Simulation summary

Task: estimate the r2SCAN result for monoclinic TiZnCs$_{2}$O$_{4}$ (space group No. 4).
Answer: E$_{form}$ -2.37 eV/atom

Q: What does r²SCANh give for monoclinic Ga$_{7}$ScN$_{8}$ (space group No. 8)?
A: The E$_{form}$ is -0.79 eV/atom.